An O atom occupying a N lattice site (6-fold site) in SrN (C2/m) (site fraction 1/16) was studied in r2SCAN meta-GGA, where its density of states N(E) averaged over approximately E$_{F}$ ± 0.4 eV equals 0.429 states/eV per atom.

Ca2MgPAs (Cmc21) was studied in r2SCAN meta-GGA, where its hole effective mass (harmonic mean over directions) equals 1.229 m₀.

Within AM05, a Ta atom occupying a Nb lattice site in TiNbAl$_{2}$ (P4/mmm) (site fraction 1/8) is found to have a density of states N(E) averaged over approximately E$_{F}$ ± 0.4 eV of 0.628 states/eV per atom.

YSc3C2S2 (P3m1) was studied in PET-OMAD-S (machine-learned potential), where its ΔH$_{f}$ equals -1.4 eV per atom.

Within DFT (PBEsol), a (100)-oriented Ga$_{2}$AlSb$_{3}$ surface (Cmc2$_{1}$) (13.0 Å thick) is found to have a calculated minimum direct band gap of 1.084 eV.

Within r2SCAN meta-GGA, a neutral Hf antisite on the K site in K$_{2}$HfPoO$_{6}$ (Fm-3m) (30 atoms per supercell) is found to have an average outward breathing displacement of the defect's nearest neighbours of -0.324 Å and a max. displacement of host atoms of 0.510 Å.

The (110) surface of Fe2CoAl (F-43m) (9.9 Å film) was studied in optB88-vdW, where its density of states N(E) averaged over approximately E$_{F}$ ± 0.2 eV equals 0.903 states/eV per atom, its spin polarisation of the electronic states near the Fermi level equals -43.81 % and its largest on-site spin moment equals 2.584 Bohr magnetons.

Within r2SCAN+SOC, CaHf$_{2}$Ir$_{2}$ (I4/mmm) is found to have a density of states N(E) averaged over approximately E$_{F}$ ± 0.2 eV of 0.594 states/eV per atom.

Within r2SCAN+D3(BJ)+SOC, a Cd atom occupying a Sb lattice site in LaAuSb (P6$_{3}$/mmc) (site fraction 1/12) (remark: doubtful: it includes the strain energy of another functional's geometry) is found to have a ΔE$_{sub}$ of 1.7 eV.

Hf$_{5}$SSe$_{9}$ (P1) was studied in r2SCAN0, where its calculated widest gap in the density of states around E$_{F}$ equals 2.067 eV and its calculated HOMO-LUMO gap equals 2.067 eV.

a (100)-oriented VNi$_{3}$ surface (Pmmn) (6.1 Å thick) was studied in DFT-LDA (remark: doubtful: it includes the strain energy of another functional's geometry), where its surface energy σ equals 2.9 J/m^2.

Within WC, MoCo$_{3}$Ge$_{4}$ (R3) is found to have a magnetization M of 0.1 Bohr magnetons per atom.

Within optB88-vdW, a Sn atom occupying a Zr lattice site (site 1 of 4) in HfZr$_{4}$TiN$_{6}$ (P3m1) (site fraction 1/16) is found to have a density of states N(E) averaged over approximately E$_{F}$ ± 0.4 eV of 0.358 states/eV per atom.

Within BEEF-vdW, a neutral Se antisite on the Te site in Sn$_{3}$TeSe$_{3}$ (P2$_{1}$/m) (28-atom simulation cell, with respect to the elemental phases) (remark: doubtful: it includes the strain energy of another functional's geometry) is found to have a formation energy E$_{f}$ of -0.5 eV.

Within PET-OMAD-S (machine-learned potential), a (100)-oriented BaCuSi surface (P4/nmm) (10.4 Å thick) is found to have a surface energy σ of 0.6 J/m^2.

A Pb atom occupying an Al lattice site in LiCd$_{2}$AlSe$_{4}$ (I-4) (site fraction 1/5) was studied in SevenNet-l3i5 (machine-learned potential), where its ΔE$_{sub}$ equals 1.9 eV.

Within HSE06+BSE, a (110)-oriented Pb$_{2}$SSe surface (I4$_{1}$/amd) (4.2 Å thick) is found to have an E$_{b}$ (lowest direct exciton) of 0.905 eV and a lowest dipole-allowed exciton energy of 1.776 eV.

The (100) surface of Cs2NbCl4I2 (I4/mmm) (15.4 Å film) was studied in HSE06 hybrid DFT, where its density of states N(E) averaged over approximately E$_{F}$ ± 0.2 eV equals 0.565 states/eV per atom.

A nanosheet of CaThI$_{6}$ (C2/m) (2-layer slab) was studied in HISS+SOC, where its EA equals 3.5 eV.

Within PET-OMAD-S (machine-learned potential), Y$_{2}$VIrRh$_{2}$ (C2/m) is found to have a G$_{Hill}$ of 57.02 GPa, a modulus of elasticity (Hill average) of 152.4 GPa, a maximum zone-centre vibrational frequency of the computational cell of 269.1 cm^-1, a ΔH$_{mix}$ relative to Y$_{2}$VIr$_{3}$ (R-3m) and Y$_{2}$VRh$_{3}$ (R-3m) of -0.077 meV per atom, a Voigt-Reuss-Hill Poisson ratio ν$_{VRH}$ of 0.336 and a longitudinal sound velocity v$_{l}$ (polycrystalline) of 4.790 km/s.

Within r2SCAN meta-GGA, CaFe$_{2}$Si$_{2}$ (Fmmm) is found to have a density of states N(E) averaged over approximately E$_{F}$ ± 0.4 eV of 0.512 states/eV per atom, a spin polarisation of the electronic states near the Fermi level of 11.74 % and a largest on-site spin moment of 2.282 Bohr magnetons.

Within HSE06 hybrid DFT, a (10-10)-oriented Sc$_{3}$NiGa$_{3}$Ge$_{2}$ surface (P-62m) (22.9 Å thick) is found to have a work function φ of 3.5 eV.

Within HSE06 hybrid DFT, a (11-20)-oriented Hf$_{2}$ZrN$_{2}$ surface (R3m) (6.4 Å thick) is found to have a calculated energy gap of 0.0 eV.

Ag substituting for Pd in PdAl2 (Fm-3m) (1 in 8) was studied in r2SCAN+rVV10, where its density of states N(E) averaged over approximately E$_{F}$ ± 0.4 eV equals 0.367 states/eV per atom.